D024 HfPd3 (P6_3/mmc, No. 194)
functional: HSE06 + spin-orbit coupling
thermoelectric power of the undoped crystal parallel to the c axis at 600 K: -7 μV/K

Po2SSb2 (R-3m, No. 166)
functional: r2SCAN+rVV10
E_hull: 4 meV/atom

B2Mn3Sc (P6/mmm, No. 191)
functional: r2SCAN + spin-orbit coupling
magnetocrystalline anisotropy energy per unit volume: -0.96 MJ/m³
anisotropy energy E_ani: -0.14 meV per magnetic atom

AlPSi (R3m, No. 160)
functional: HSE06 + spin-orbit coupling
undoped Seebeck coefficient at 900 K in the density-of-states scattering model: 29 μV/K

TiP2O7 (Pa-3), holes
functional: HSE06 + spin-orbit coupling
remark: The holes are so heavy that they may hop rather than move in bands, which the calculation assumes
highest power factor normalised by the relaxation time at 300 K: 11 ×10¹⁰ W/(m K² s)
highest power factor normalised by the relaxation time at 600 K: 11 ×10¹⁰ W/(m K² s)
highest power factor normalised by the relaxation time at 900 K: 11 ×10¹⁰ W/(m K² s)

FeGa3V12 (Pmmm, No. 47)
functional: r2SCAN + spin-orbit coupling
magnetocrystalline anisotropy energy per unit volume: 0.0075 MJ/m³
anisotropy energy E_ani: 0.0098 meV per magnetic atom

primitive tetragonal B4DyRh4
functional: DFT (r2SCAN)
hyperbolic spectral bandwidth Δ(ħω): 0.00 eV

Rb6AuH2Cl3 (C2/m)
functional: r2SCAN+rVV10
electric field gradient V_zz at Au: 2.28 ×10²¹ V/m²
quadrupole asymmetry parameter for gold: 0.06
Au quadrupolar coupling constant C_Q (absolute value): 30.2 MHz
frequency of the uppermost Au NQR line: 15.1 MHz

C3Mn2Zr2 (C2/m, No. 12)
functional: r2SCAN + spin-orbit coupling
magnetocrystalline anisotropy energy per unit volume: 0.44 MJ/m³
anisotropy energy E_ani: 0.12 meV per magnetic atom

As3NbV2 (Pmc2_1, No. 26)
functional: DFT (r2SCAN)
critical temperature for antiferromagnetic order: 454 K
slowest magnon speed: 42 km/s

silicon carbide (110) [F-43m]/bismuth orthosilicate (110) [I-43d] interface
functional: r2SCAN+rVV10 with HSE06 band edges
remark: this method missed its lab check
conduction band offset of SiC with respect to Bi4Si3O12: -0.73 eV

Al4Au2Sr3 (C2/m, No. 12), 197Au Mössbauer spectrum
functional: DFT (r2SCAN)
Au quadrupole splitting: 4.11 mm/s
electric field gradient V_zz at Au: 38.0 ×10²¹ V/m²
quadrupole asymmetry parameter for gold: 0.35

RbGdSe4 (P4/nbm)
functional: r2SCAN + spin-orbit coupling
Gd orbital moment for magnetization along the c axis: 0.015 μ_B
orbital moment of Gd for a-axis magnetisation: 0.019 μ_B

ZnIrF6 (P-31c), 193Ir Mössbauer spectrum
functional: DFT (r2SCAN)
Ir quadrupole splitting: 7.01 mm/s
electric field gradient V_zz at Ir: 45.5 ×10²¹ V/m²
quadrupole asymmetry parameter for iridium: 0.00

CdCu2S2SnTe2 (Fmm2, No. 42)
functional: GW (G₀W₀@HSE06)
calculated band gap: 0.8 eV

IrSe2Br12 (C2/m)
functional: r2SCAN+rVV10
unsigned on-site spin magnetic moment (Ir, w/ SOC): 0.04 μ_B
net spin magnetic moment including spin–orbit interaction: 0.10 μB per formula unit